DFT results

transition-state theory on optB88-vdW//r2SCAN+rVV10 gives H2 adsorbed on methylated amorphous SiO2 (a model of SiOCH), with 2.8 Si-CH3 and 1.4 OH per nm², carrying the product of O-H* + CoCp2 → O-Co(C5H5)* + CpH (1.45 nm² periodic slab model) (remark: not checked against measurements; one patch of a glass that a learned potential made; the precursor's own reaction is doubtful; the slab may have a lower form) a log10[k_des,mol (s⁻¹)] at 150 °C of 9.5, a log10[k_des,mol (s⁻¹)] at 250 °C of 10.7, a log10[k_des,mol (s⁻¹)] at 350 °C of 11.5 and a log10[k_des,mol (s⁻¹)] at 450 °C of 12.1.

transition-state theory on rev-vdW-DF2//r2SCAN+rVV10 gives MoO2Cl2 adsorbed on aminated monoclinic HfO2(001), with 3.8 bridging NH2 and 3.8 bridging OH per nm² (1.06 nm² cell) (remark: not checked against measurements; the slab has a lower form) an Arrhenius activation energy for molecular desorption (250 °C) of 1.40 eV, a log10[k_des,mol (s⁻¹)] at 150 °C of 1.2, a log10[k_des,mol (s⁻¹)] at 250 °C of 4.5, a log10[k_des,mol (s⁻¹)] at 350 °C of 6.6 and a log10[k_des,mol (s⁻¹)] at 450 °C of 8.1.

rev-vdW-DF2//r2SCAN+rVV10 gives MoCl5 adsorbed on a full inhibitor layer of (dimethylamino)trimethylsilane (bound by SiMe3(NMe2) → SiC5H14N* + ½ H2; 1.9 per nm²) on pristine Cu(110) (1.08 nm² periodic slab model) (remark: not checked against measurements; the inhibitors move aside, over an unknown barrier) a molecular adsorption energy (negative if bound) of -2.68 eV.

rev-vdW-DF2//r2SCAN+rVV10 predicts that bis(ethylcyclopentadienyl)ruthenium adsorbed on a full inhibitor layer of (dimethylamino)trimethylsilane (bound by SiMe3(NMe2) → SiC5H14N* + ½ H2; 2.2 per nm²) on pristine Ru(10-10) (0.92 nm² periodic slab model) (remark: not checked against measurements; its electronic state is in doubt; r2SCAN+rVV10's magnetism here may be an artefact) has a molecular adsorption energy (negative if bound) of -0.97 eV.

r2SCAN+rVV10 gives bis(cyclopentadienyl)ruthenium adsorbed on bare WC(0001), ending in W (0.88 nm² cell) (remark: a lower, reacted state exists; the adsorbed molecule has a nearly broken bond) a shortest C–W distance between the molecule and the surface (C in the molecule, W in the surface) of 2.24 angstrom, a shortest H–W distance between the molecule and the surface (H in the molecule, W in the surface) of 1.94 angstrom, a shortest Ru–W distance between the molecule and the surface (Ru in the molecule, W in the surface) of 2.90 angstrom, a percentage elongation of the most stretched Ru-C bond of the adsorbate of 25 % and a Bader charge of the adsorbate of -1.42 e.

optB88-vdW//r2SCAN+rVV10 predicts that the reaction Mo(cht)(CO)3 → Mo(cht)(CO)2* + CO* (and then CO leaves to the gas; Mo(cht)(CO)3 = tricarbonyl(cycloheptatriene)molybdenum) at a full inhibitor layer of ethanol (bound by EtOH → C2H5O* + ½ H2; 6.7 per nm²), less one molecule per cell, on bare TiN(100) (1.78 nm² cell) (remark: not checked against measurements) has a ΔE_r for forming the adsorbed products from the non-interacting reactants of 0.49 eV and a reaction energy including product desorption, relative to the separated reactants of 1.21 eV.

transition-state theory on optB88-vdW//r2SCAN+rVV10 gives Mo(C6H6)2 adsorbed on a full inhibitor layer of aniline (bound by aniline → C6H6N* + ½ H2; 2.7 per nm²), less one molecule per cell, on pristine W(110) (1.48 nm² periodic slab model) (remark: not checked against measurements; a structure isn't fully relaxed; with estimated vibrations) an Arrhenius activation energy for molecular desorption (250 °C) of 1.10 eV, a log10[k_des,mol (s⁻¹)] at 150 °C of 4.5, a log10[k_des,mol (s⁻¹)] at 250 °C of 7.0 and a log10[k_des,mol (s⁻¹)] at 350 °C of 8.7.

HSE06-D3(BJ)//r2SCAN+rVV10 predicts that the reaction Ru(C5H5)(CO)2* + H2 → RuH(C5H5)(CO)2* + H* (with that H on an atom that held the fragment) on β-Si3N4(0001) with 6.0 OH and 6.0 NH per nm², carrying the product of O-H* + RuCpEt(CO)2 → O-Ru(C5H5)(CO)2* + C2H6 (1.50 nm² cell) (remark: not checked against measurements; the slab has a lower form) has a transition-state energy relative to the adsorbed state of 1.48 eV and a transition-state energy relative to the separated reactants of 1.39 eV.

optB88-vdW//r2SCAN+rVV10 gives the reaction O-H* + MoO2Cl2 → O-MoOCl2(OH)* on GaN(0001) with θ(OH) = 0.75 and θ(H2O) = 0.25 per top-layer Ga atom (1.05 nm² periodic slab model) (remark: not checked against measurements; other bonds change too; the polar slab has an unscreened field; the slab has a lower form) a ΔE_r for forming the adsorbed products from the non-interacting reactants of -0.84 eV.

transition-state theory on HSE06-D3(BJ)//r2SCAN+rVV10 gives TiCl4 adsorbed on a full inhibitor layer of (dimethylamino)trimethylsilane (bound by SiMe3(NMe2) + H* → SiC3H9* + C2H7N; 3.4 per nm²), less one molecule per cell, on amorphous TiO2 with 4.1×10¹⁴ OH/cm² (1.46 nm² surface unit cell, gas-phase pressure of 10 Pa) (remark: not checked against measurements; it binds more strongly between the inhibitors; one patch of a glass that a learned potential made; rates may be too high at low temperature; with estimated vibrations) a log10 θ_eq of the intact molecule at 250 °C, neglecting reactions of -1.9.

ωB97M-V//r2SCAN+rVV10 gives tricarbonyl(trimethylenemethane)ruthenium adsorbed on Ge(100)-2×1:H, with a single H on every dimer atom (1.28 nm² periodic slab model) (remark: not checked against measurements) a molecular adsorption energy (negative if bound) of -0.52 eV.

transition-state theory on HSE06-D3(BJ)//r2SCAN+rVV10 predicts that Mo(CO)6 adsorbed on hydroxylated (0001) face of hexagonal wurtzite ZnO with OH in bridging positions at 5.6 groups per nm² (1.08 nm² surface unit cell, gas-phase pressure of 10 Pa) (remark: not checked against measurements; the polar slab has an unscreened field) has a log10 θ_eq of the intact molecule at 250 °C, neglecting reactions of -7.8.